r2SCAN+rVV10 with HSE06 band edges predicts that face-centered cubic Al(111)/trigonal BaMg2P2(10-11), fit 2 (remark: this method failed a lab check: a barrier's change between two metals on one substrate) has an electron barrier of 0.534 eV and a hole barrier of 1.22 eV.

r2SCAN+rVV10 with HSE06 band edges gives P63/mmc Mg(0001) on P63/mmc LiO(11-20), fit 3 (remark: this method failed a lab check: a barrier's change between two metals on one substrate) an electron barrier of 1.52 eV and a hole barrier of 2.84 eV.

r2SCAN+rVV10 with HSE06 band edges predicts that the Mo(110)–Sr-terminated SrHfO3(010) interface has an electron barrier of 1.72 eV.

r2SCAN+rVV10 with HSE06 band edges gives B2 HoHg(110)/monoclinic AlNbO4(110) (remark: this method failed a lab check: a barrier's change between two metals on one substrate; 4f levels left out) an electron barrier of 0.458 eV and a hole barrier of 4.66 eV.

r2SCAN+rVV10 with HSE06 band edges gives orthorhombic CoGe2(111)/tetragonal CuBSe2(101) (remark: this method failed a lab check: a barrier's change between two metals on one substrate) an electron barrier of 1.73 eV and a hole barrier of 0.617 eV.

r2SCAN+rVV10 with HSE06 band edges gives 3C-Ag(100)/tetragonal AgGaS2(101) (remark: this method failed a lab check: a barrier's change between two metals on one substrate) an electron barrier of 0.966 eV and a hole barrier of 1.31 eV.

r2SCAN+rVV10 with HSE06 band edges gives face-centered cubic Al(111)/orthorhombic Sc2S3(001) (remark: this method failed a lab check: a barrier's change between two metals on one substrate) an electron barrier of 0.249 eV and a hole barrier of 1.68 eV.

r2SCAN+rVV10 with HSE06 band edges gives P63/mmc Nd(0001) on Cmcm NaAlF4(010) (remark: this method failed a lab check: a barrier's change between two metals on one substrate; 4f levels left out) an electron barrier of 0.868 eV and a hole barrier of 8.43 eV.

r2SCAN+rVV10 with HSE06 band edges gives Fm-3m NbN(100) on I-42d CuPN2(101) (remark: this method failed a lab check: a barrier's change between two metals on one substrate) an electron barrier of 2.06 eV and a hole barrier of 1.23 eV.

r2SCAN+rVV10 with HSE06 band edges predicts that tetragonal Ta2Si(101)/ferroelectric orthorhombic HfO2(110) (remark: this method failed a lab check: a barrier's change between two metals on one substrate) has an electron barrier of 2.10 eV and a hole barrier of 3.94 eV.

r2SCAN+rVV10 with HSE06 band edges gives cubic Ir(100)/tetragonal CaMoO4(001) (remark: this method failed a lab check: a barrier's change between two metals on one substrate) an electron barrier of 0.855 eV and a hole barrier of 3.96 eV.

r2SCAN+rVV10 with HSE06 band edges gives tetragonal CoSn2(100)/tetragonal AlGaAs2(100) [zincblende (110)] (remark: this method failed a lab check: a barrier's change between two metals on one substrate) an electron barrier of 1.13 eV and a hole barrier of 0.617 eV.

r2SCAN with HSE06 band edges predicts that Ga2AsSb(001) with a Ru overlayer (remark: this method failed a lab check: a barrier's change between two contacts on one III–V crystal; this method failed a lab check: a barrier's change between two nitrides or other such compounds on Si or Ge) has an electron barrier of 0.135 eV and a hole barrier of 0.276 eV.

r2SCAN+rVV10 with HSE06 band edges gives Pm-3m Ni3Ge(111) on P63/mmc MoSe2(0001) (remark: this method failed a lab check: a barrier's change between two metals on one substrate) an electron barrier of 0.541 eV and a hole barrier of 0.860 eV.

r2SCAN+rVV10 with HSE06 band edges predicts that 3C-Ag(110)/orthorhombic BiInO3(100) (remark: this method failed a lab check: a barrier's change between two metals on one substrate) has an electron barrier of 1.44 eV and a hole barrier of 2.40 eV.

r2SCAN with HSE06 band edges gives SiGe(100) with a PtGe2 overlayer an electron barrier of 0.867 eV and a hole barrier of 0.168 eV.

r2SCAN+rVV10 with HSE06 band edges predicts that cubic ZrB12(110)/pyrochlore Gd2Sn2O7(110) (remark: this method failed a lab check: a barrier's change between two metals on one substrate; 4f levels left out) has an electron barrier of 2.42 eV and a hole barrier of 2.13 eV.

r2SCAN with hybrid band edges predicts that amorphous P0.8Ga0.2O2.3 on GaN (remark: a learned potential made the glass; this method failed a lab check: barrier for electrons) has an electron barrier of 4.35 eV.

r2SCAN+rVV10 with HSE06 band edges predicts that hexagonal Dy(10-10)/orthorhombic GeSe(001), fit 2 (remark: this method failed a lab check: a barrier's change between two metals on one substrate; 4f levels left out) has an electron barrier of 0.599 eV and a hole barrier of 0.733 eV.

r2SCAN+rVV10 with HSE06 band edges predicts that the In(101)–CaO(001) interface has an electron barrier of 2.20 eV.

r2SCAN+rVV10 with HSE06 band edges predicts that Pm-3n V3Ge(110) on P-4m2 AlInP2(100) [zincblende (110)] (remark: this method failed a lab check: a barrier's change between two metals on one substrate) has an electron barrier of 0.888 eV and a hole barrier of 1.30 eV.

r2SCAN+rVV10 with HSE06 band edges gives rhombohedral LiPb(01-12)/cubic ZnSe(110) (remark: this method failed a lab check: a barrier's change between two metals on one substrate) an electron barrier of 0.652 eV and a hole barrier of 1.69 eV.

r2SCAN with HSE06 band edges predicts that Ga2AsSb(001) with a CaSi overlayer (remark: this method failed a lab check: a barrier's change between two contacts on one III–V crystal; this method failed a lab check: a barrier's change between two nitrides or other such compounds on Si or Ge) has an electron barrier of -0.134 eV and a hole barrier of 0.546 eV.

r2SCAN+rVV10 with HSE06 band edges predicts that orthorhombic CuSe2(101)/trigonal CuScS2(11-20) (remark: this method failed a lab check: a barrier's change between two metals on one substrate) has an electron barrier of 1.36 eV and a hole barrier of 0.489 eV.